When Ta-terminated CuAl2-type Ta2Si(110) with a flat, clean surface (cut with its top layer 0.75 Å above the next (Si) layer, primitive surface cell) is calculated with LAK + Boltzmann transport (remark: the same calculation in r2SCAN missed its lab check on pure metals; a lower electronic state was found but not used), the non-specularity 1 − p of electron scattering (0 if specular) is 0.240, the surface-scattering contribution to the resistivity–thickness product per surface, thick-film limit, averaged over current directions is 6.70 μΩ cm nm, the (ρ − ρ_bulk)·d per surface of a thick film, current parallel to [001] is 5.17 μΩ cm nm, the (ρ − ρ_bulk)·d per surface of a thick film, current parallel to [1-10] is 8.24 μΩ cm nm, the 1 - p, unrelaxed (0 for a specular surface) is 0.292 and the excess resistivity × film thickness per surface, thick-film limit, assuming completely diffuse surface scattering is 27.95 μΩ cm nm.

We ran LAK + Boltzmann transport on fcc Ir(100) roughened by a two-layer-high mound of about one monolayer of its own atoms (surface area per cell: 118 Å²) (remark: the same calculation in r2SCAN missed its lab check) and found that its non-specularity 1 − p of electron scattering (0 if specular) is 0.919 and its thickness-normalised excess resistivity Δρ·d for one surface of a thick film is 6.90 μΩ cm nm.

When Al-terminated C15 Al2Ca(111) with a flat, clean surface (as-cut d12 = 1.73 Å, second layer (Ca), 1x1 surface unit cell) is calculated with PBEsol + Boltzmann transport (remark: the same calculation in r2SCAN missed its lab check on pure metals), the non-specularity 1 − p of electron scattering (0 if specular) is 0.482, the thickness-normalised excess resistivity Δρ·d for one surface of a thick film is 8.40 μΩ cm nm, the 1 - p, unrelaxed (0 for a specular surface) is 0.487 and the excess resistivity × film thickness per surface, thick-film limit, assuming completely diffuse surface scattering is 17.43 μΩ cm nm.

When D022 Al3Ti(112) roughened by a half-monolayer strip of its own atoms between two straight steps (inter-step distance around 10.8 Å, slab cross-section 110 Å²) is calculated with PBEsol + Boltzmann transport (remark: the same calculation in r2SCAN missed its lab check on pure metals), the non-specularity 1 − p of electron scattering (0 if specular) is 0.668, the surface-scattering contribution to the resistivity–thickness product per surface, thick-film limit, averaged over current directions is 16.85 μΩ cm nm, the thick-film resistivity increase times thickness per surface for current along [11-1], parallel to the steps is 17.11 μΩ cm nm and the per-surface coefficient of the 1/thickness term in thick-film resistivity along [1-10], across the steps is 16.46 μΩ cm nm.

When P-3m1 Pt2Al3(01-12) with one adsorbed N atom per cell (surface area per cell: 151 Å²) is calculated with LAK + Boltzmann transport (remark: the same calculation in r2SCAN missed its lab check on pure metals), the non-specularity 1 − p of electron scattering (0 if specular) is 0.734, the surface-scattering contribution to the resistivity–thickness product per surface, thick-film limit, averaged over current directions is 21.38 μΩ cm nm, the (ρ − ρ_bulk)·d per surface of a thick film, current parallel to [2-1-10] is 14.79 μΩ cm nm, the (ρ − ρ_bulk)·d per surface of a thick film, current parallel to [01-1-1] is 27.99 μΩ cm nm, the per-defect diffuse scattering cross section is 31.6 Å² and the added resistivity × thickness versus the clean surface, scaled to one defect per nm² is 9.20 μΩ cm nm.

We ran r2SCAN + Boltzmann transport on fcc Cu(110) with an ordered (1×1) H monolayer (p(1×1) cell) (remark: this method missed its lab check; the layer's order was imposed; the layer has no moiré or disorder to scatter from) and found that its non-specularity 1 − p of electron scattering (0 if specular) is 0.551, its surface-scattering contribution to the resistivity–thickness product per surface, thick-film limit, averaged over current directions is 7.25 μΩ cm nm, its (ρ − ρ_bulk)·d per surface of a thick film, current parallel to [1-10] is 5.03 μΩ cm nm and its (ρ − ρ_bulk)·d per surface of a thick film, current parallel to [001] is 9.48 μΩ cm nm.

We ran PBEsol + Boltzmann transport on hcp Ru(10-11) roughened by a half-monolayer strip of its own atoms between two straight steps (cut with its top layer 0.34 Å above the next, steps about 14.6 Å apart, 79 Å² surface cell) (remark: the same calculation in r2SCAN missed its lab check) and found that its non-specularity 1 − p of electron scattering (0 if specular) is 0.651, its surface-scattering contribution to the resistivity–thickness product per surface, thick-film limit, averaged over current directions is 5.89 μΩ cm nm, its thick-film resistivity increase times thickness per surface for current along [1-210], parallel to the steps is 4.12 μΩ cm nm and its per-surface coefficient of the 1/thickness term in thick-film resistivity along [10-1-2], across the steps is 7.67 μΩ cm nm.

We ran r2SCAN + Boltzmann transport on NiSi(010) (MnP structure type) with a single Si atom adsorbed per surface supercell (surface area per cell: 114 Å²) (remark: this method missed its lab check on pure metals) and found that its non-specularity 1 − p of electron scattering (0 if specular) is 0.831, its surface-scattering contribution to the resistivity–thickness product per surface, thick-film limit, averaged over current directions is 18.02 μΩ cm nm, its (ρ − ρ_bulk)·d per surface of a thick film, current parallel to [100] is 14.43 μΩ cm nm, its (ρ − ρ_bulk)·d per surface of a thick film, current parallel to [001] is 21.60 μΩ cm nm, its per-defect diffuse scattering cross section is 49.8 Å² and its added resistivity × thickness versus the clean surface, scaled to one defect per nm² is 10.81 μΩ cm nm.

When CsCl-type IrAl(110) with one adsorbed H atom per cell (101 Å² surface cell) is calculated with LAK + Boltzmann transport (remark: the same calculation in r2SCAN missed its lab check on pure metals; a wider cell would probably scatter more), the non-specularity 1 − p of electron scattering (0 if specular) is 0.343, the surface-scattering contribution to the resistivity–thickness product per surface, thick-film limit, averaged over current directions is 16.76 μΩ cm nm, the (ρ − ρ_bulk)·d per surface of a thick film, current parallel to [001] is 6.70 μΩ cm nm, the (ρ − ρ_bulk)·d per surface of a thick film, current parallel to [1-10] is 27.12 μΩ cm nm, the per-defect diffuse scattering cross section is 5.9 Å² and the added resistivity × thickness versus the clean surface, scaled to one defect per nm² is 2.87 μΩ cm nm.

When fcc Rh(111) with 4.0 Cl atoms per nm², deposited at random and annealed (mean of 2 samples, 100 Å² surface cell) is calculated with r2SCAN + Boltzmann transport (remark: this method missed its lab check), the non-specularity 1 − p of electron scattering (0 if specular) is 0.901 and the thickness-normalised excess resistivity Δρ·d for one surface of a thick film is 4.68 μΩ cm nm.

When C49 TiSi2(001) with a flat, clean surface (p(1×1) cell) is calculated with r2SCAN + Boltzmann transport (remark: this method missed its lab check on pure metals), the non-specularity 1 − p of electron scattering (0 if specular) is 0.230, the surface-scattering contribution to the resistivity–thickness product per surface, thick-film limit, averaged over current directions is 14.72 μΩ cm nm, the (ρ − ρ_bulk)·d per surface of a thick film, current parallel to [100] is 16.51 μΩ cm nm, the (ρ − ρ_bulk)·d per surface of a thick film, current parallel to [010] is 12.90 μΩ cm nm, the 1 - p, unrelaxed (0 for a specular surface) is 0.214 and the excess resistivity × film thickness per surface, thick-film limit, assuming completely diffuse surface scattering is 64.03 μΩ cm nm.

When bcc W(110) with one adsorbed Ta atom per cell (114 Å² surface cell) is calculated with r2SCAN + Boltzmann transport (remark: this method missed its lab check), the non-specularity 1 − p of electron scattering (0 if specular) is 0.381, the surface-scattering contribution to the resistivity–thickness product per surface, thick-film limit, averaged over current directions is 5.54 μΩ cm nm, the (ρ − ρ_bulk)·d per surface of a thick film, current parallel to [001] is 7.26 μΩ cm nm, the (ρ − ρ_bulk)·d per surface of a thick film, current parallel to [1-10] is 3.84 μΩ cm nm, the per-defect diffuse scattering cross section is 38.7 Å² and the added resistivity × thickness versus the clean surface, scaled to one defect per nm² is 5.63 μΩ cm nm.

When CsCl-type NiAl(110) surface with an annealed, randomly deposited Cl coverage of 4.3 nm⁻² (mean over 2 configurations, 93 Å² surface unit cell) is calculated with r2SCAN + Boltzmann transport (remark: this method missed its lab check on pure metals), the non-specularity 1 − p of electron scattering (0 if specular) is 0.636, the surface-scattering contribution to the resistivity–thickness product per surface, thick-film limit, averaged over current directions is 8.81 μΩ cm nm, the (ρ − ρ_bulk)·d per surface of a thick film, current parallel to [001] is 7.03 μΩ cm nm and the (ρ − ρ_bulk)·d per surface of a thick film, current parallel to [1-10] is 10.58 μΩ cm nm.

We ran LAK + Boltzmann transport on D513 Cu2Al3(11-20) with 7.8 O atoms per nm², deposited at random and annealed (mean over 2 configurations, 142 Å² surface unit cell) (remark: the same calculation in r2SCAN missed its lab check on pure metals; a wider cell would probably scatter more) and found that its non-specularity 1 − p of electron scattering (0 if specular) is 0.711, its surface-scattering contribution to the resistivity–thickness product per surface, thick-film limit, averaged over current directions is 20.23 μΩ cm nm, its (ρ − ρ_bulk)·d per surface of a thick film, current parallel to [0001] is 23.79 μΩ cm nm and its (ρ − ρ_bulk)·d per surface of a thick film, current parallel to [1-100] is 16.65 μΩ cm nm.

When ScAl(110) substrate with the CsCl-type structure and a thin melt-quenched SiO2 coating (layer loading 40 atoms per square nanometre, mean of 2 model structures, 128 Å² cell in plane) is calculated with LAK + Boltzmann transport (remark: the same calculation in r2SCAN missed its lab check on pure metals; a learned potential made the layer; the bare face reconstructs in this cell), the non-specularity 1 − p of electron scattering (0 if specular) is 0.412, the surface-scattering contribution to the resistivity–thickness product per surface, thick-film limit, averaged over current directions is 15.83 μΩ cm nm, the (ρ − ρ_bulk)·d per surface of a thick film, current parallel to [001] is 14.67 μΩ cm nm and the (ρ − ρ_bulk)·d per surface of a thick film, current parallel to [1-10] is 16.97 μΩ cm nm.

We ran r2SCAN + Boltzmann transport on Co-terminated fluorite CoSi2(100) with a flat, clean surface (p(1×1) cell) (remark: this method missed its lab check on pure metals) and found that its non-specularity 1 − p of electron scattering (0 if specular) is 0.347, its thickness-normalised excess resistivity Δρ·d for one surface of a thick film is 5.68 μΩ cm nm, its 1 - p, unrelaxed (0 for a specular surface) is 0.351 and its excess resistivity × film thickness per surface, thick-film limit, assuming completely diffuse surface scattering is 16.38 μΩ cm nm.

We ran LAK + Boltzmann transport on bcc Mo(111) roughened by a half-monolayer strip of its own atoms between two straight steps (inter-step distance around 11.6 Å, slab cross-section 103 Å²) (remark: the same calculation in r2SCAN missed its lab check) and found that its non-specularity 1 − p of electron scattering (0 if specular) is 0.829, its surface-scattering contribution to the resistivity–thickness product per surface, thick-film limit, averaged over current directions is 9.85 μΩ cm nm, its thick-film resistivity increase times thickness per surface for current along [10-1], parallel to the steps is 9.98 μΩ cm nm and its per-surface coefficient of the 1/thickness term in thick-film resistivity along [1-21], across the steps is 9.72 μΩ cm nm.

We ran r2SCAN + Boltzmann transport on Mo-terminated A15 Mo3Si(111) with a flat, clean surface (p(1×1) cell) (remark: this method missed its lab check on pure metals) and found that its non-specularity 1 − p of electron scattering (0 if specular) is 1.124, its thickness-normalised excess resistivity Δρ·d for one surface of a thick film is 18.84 μΩ cm nm, its 1 - p, unrelaxed (0 for a specular surface) is 1.145 and its excess resistivity × film thickness per surface, thick-film limit, assuming completely diffuse surface scattering is 16.76 μΩ cm nm.

We ran LAK + Boltzmann transport on CsCl-type RuAl(110) with 8.0 C atoms per nm², deposited at random and annealed (mean of 2 samples, 101 Å² surface cell) (remark: the same calculation in r2SCAN missed its lab check on pure metals) and found that its non-specularity 1 − p of electron scattering (0 if specular) is 0.626, its surface-scattering contribution to the resistivity–thickness product per surface, thick-film limit, averaged over current directions is 6.86 μΩ cm nm, its (ρ − ρ_bulk)·d per surface of a thick film, current parallel to [001] is 3.06 μΩ cm nm and its (ρ − ρ_bulk)·d per surface of a thick film, current parallel to [1-10] is 10.66 μΩ cm nm.

When Al-terminated L12 Al3Sc(100) with one adsorbed N atom per cell (134 Å² surface cell) is calculated with LAK + Boltzmann transport (remark: the same calculation in r2SCAN missed its lab check on pure metals), the non-specularity 1 − p of electron scattering (0 if specular) is 0.544, the thickness-normalised excess resistivity Δρ·d for one surface of a thick film is 14.63 μΩ cm nm, the per-defect diffuse scattering cross section is 70.3 Å² and the added resistivity × thickness versus the clean surface, scaled to one defect per nm² is 18.89 μΩ cm nm.

We ran LAK + Boltzmann transport on the Al termination of θ-CuAl2(110) at an adsorbate coverage of one H atom per simulation cell (cut with its top layer 1.35 Å above the next (Al) layer, termination variant 1, 163 Å² surface cell) (remark: the same calculation in r2SCAN missed its lab check on pure metals) and found that its non-specularity 1 − p of electron scattering (0 if specular) is 0.446, its surface-scattering contribution to the resistivity–thickness product per surface, thick-film limit, averaged over current directions is 5.99 μΩ cm nm, its (ρ − ρ_bulk)·d per surface of a thick film, current parallel to [001] is 4.78 μΩ cm nm, its (ρ − ρ_bulk)·d per surface of a thick film, current parallel to [1-10] is 7.20 μΩ cm nm, its per-defect diffuse scattering cross section is 8.9 Å² and its added resistivity × thickness versus the clean surface, scaled to one defect per nm² is 1.20 μΩ cm nm.